With DFT-HSE06, we obtain for Mg,W-codoped polar orthorhombic ZrO2 (Pca2₁) with 6.25% Mg and 6.25% W on the cation sites (0 GPa, Zr28Mg2W2O64 quasirandom supercell, single configuration) (remark: not checked against measurements) a B_VRH of 167 GPa and a shear modulus (Voigt–Reuss–Hill average) of 95 GPa.
Calculations on polar orthorhombic (Pca21) Hf0.75Zr0.25O2 with Mg on 6.25% of the cation sites and compensating vacancies on 3.12% of the O sites (0 GPa, Hf23Zr7Mg2O62 quasirandom supercell, single configuration) with DFT (LDA) (remark: not checked against measurements) yield a B_VRH of 222 GPa and a shear modulus (Voigt–Reuss–Hill average) of 101 GPa.
With r2SCAN+rVV10, we obtain for monoclinic (P21/c) Hf0.5Zr0.5O2 with Gd on 6.25% of the cation sites, Si on 3.12% of the cation sites and compensating vacancies on 1.56% of the O sites (stress-free, one quasi-random Zr15Hf14Gd2SiO63 cell) (remark: not checked against measurements) a B_VRH of 175 GPa and a shear modulus (Voigt–Reuss–Hill average) of 75 GPa.
Calculations on Pca21-phase Hf0.5Zr0.5O2 with magnesium on 3.12% of its cation sites, 1.56% of its O sites vacant to compensate and a further 1.56% vacant without compensation (0 GPa, Zr16Hf15MgO62 quasirandom supercell, single configuration) with r2SCAN+rVV10 (remark: not checked against measurements) yield a B_VRH of 209 GPa and a shear modulus (Voigt–Reuss–Hill average) of 105 GPa.
With DFT-PBEsol, we obtain for polar orthorhombic (Pca21) ZrO2 with Ba on 3.12% of the cation sites and Mo on 3.12% of the cation sites (stress-free, one quasi-random Zr30BaMoO64 cell) (remark: not checked against measurements; uncertain, as one strain is very soft) a B_VRH of 178 GPa and a shear modulus (Voigt–Reuss–Hill average) of 91 GPa.
With r2SCAN+rVV10, we obtain for Sc,H-codoped polar orthorhombic ZrO2 (Pca2₁) with Sc on 6.25% of cation sites and H on 3.12% of anion sites (0 GPa, Zr30Sc2O62H2 quasirandom supercell, single configuration) (remark: not checked against measurements) a B_VRH of 208 GPa and a shear modulus (Voigt–Reuss–Hill average) of 106 GPa.
Calculations on Sr-substituted m-phase Hf0.25Zr0.75O2 (P21/c) with a Sr cation fraction of 6.25% and a compensating O-vacancy fraction of 3.12% (0 GPa, Zr23Hf7Sr2O62 quasirandom supercell, single configuration) with r2SCAN+rVV10 (remark: not checked against measurements) yield a B_VRH of 158 GPa and a shear modulus (Voigt–Reuss–Hill average) of 87 GPa.
Calculations on polar orthorhombic (Pca21) Hf0.25Zr0.75O2 with La on 6.25% of the cation sites and compensating vacancies on 1.56% of the O sites (0 GPa, Zr23Hf7La2O63 quasirandom supercell, single configuration) with DFT-HSE06 (remark: not checked against measurements) yield a B_VRH of 193 GPa and a shear modulus (Voigt–Reuss–Hill average) of 98 GPa.
Calculations on Ca-substituted m-phase Hf0.75Zr0.25O2 (P21/c) with a Ca cation fraction of 6.25% and a compensating O-vacancy fraction of 3.12% (0 GPa, Hf23Zr7Ca2O62 quasirandom supercell, single configuration) with r2SCAN+rVV10 (remark: not checked against measurements) yield a B_VRH of 184 GPa and a shear modulus (Voigt–Reuss–Hill average) of 93 GPa.
With DFT (LDA), we obtain for polar orthorhombic (Pca21) Hf0.75Zr0.25O2 with Ca on 3.12% of the cation sites and compensating vacancies on 1.56% of the O sites (0 GPa, Hf23Zr8CaO63 quasirandom supercell, single configuration) (remark: not checked against measurements) a B_VRH of 229 GPa and a shear modulus (Voigt–Reuss–Hill average) of 110 GPa.
Calculations on monoclinic HfO2 (P21/c) alloyed with Sc and Mo at 12.5% and 6.25% of the metal sites, respectively (0 GPa, Hf26Sc4Mo2O64 quasirandom supercell, single configuration) with r2SCAN+rVV10 (remark: not checked against measurements) yield a B_VRH of 175 GPa and a shear modulus (Voigt–Reuss–Hill average) of 98 GPa.
Calculations on Sr,W-codoped polar orthorhombic Hf0.5Zr0.5O2 (Pca2₁) with 3.12% Sr and 3.12% W on the cation sites (0 GPa, Hf15Zr15SrWO64 quasirandom supercell, single configuration) with DFT-PBEsol (remark: not checked against measurements) yield a B_VRH of 197 GPa and a shear modulus (Voigt–Reuss–Hill average) of 101 GPa.
Calculations on HfO2 in the tetragonal P42/nmc structure with 3.12% N and 3.12% H on the anion sublattice (Hf32O60N2H2 periodic cell, no epitaxial constraint, relaxed lattice) with r2SCAN+rVV10 (remark: not checked against measurements) yield a B_VRH of 203 GPa and a shear modulus (Voigt–Reuss–Hill average) of 66 GPa.
Calculations on polar orthorhombic (Pca21) Hf0.75Zr0.25O2 with Y on 12.5% of the cation sites and compensating vacancies on 3.12% of the O sites (0 GPa, Hf21Zr7Y4O62 quasirandom supercell, single configuration) with DFT (LDA) (remark: not checked against measurements) yield a B_VRH of 224 GPa and a shear modulus (Voigt–Reuss–Hill average) of 93 GPa.
With DFT (LDA), we obtain for Ca,Mo-codoped polar orthorhombic ZrO2 (Pca2₁) with 6.25% Ca and 6.25% Mo on the cation sites (0 GPa, Zr28Ca2Mo2O64 quasirandom supercell, single configuration) (remark: not checked against measurements; uncertain, as one strain is very soft) a B_VRH of 206 GPa and a shear modulus (Voigt–Reuss–Hill average) of 100 GPa.
With r2SCAN+rVV10, we obtain for monoclinic (P21/c) Hf0.5Zr0.5O2 with Gd on 6.25% and Ti on 3.12% of cation sites and compensating vacancies on 1.56% of O sites (0 GPa, Zr15Hf14Gd2TiO63 quasirandom supercell, single configuration) (remark: not checked against measurements) a B_VRH of 178 GPa and a shear modulus (Voigt–Reuss–Hill average) of 92 GPa.
With r2SCAN+rVV10, we obtain for tetragonal (P42/nmc) HfO2 with La on 3.12% of the cation sites, Y on 3.12% of the cation sites and compensating vacancies on 1.56% of the O sites (stress-free, one quasi-random Hf30LaYO63 cell) (remark: not checked against measurements; the tetragonal cell is distorted, and is tetragonal only on average) a B_VRH of 174 GPa and a shear modulus (Voigt–Reuss–Hill average) of 49 GPa.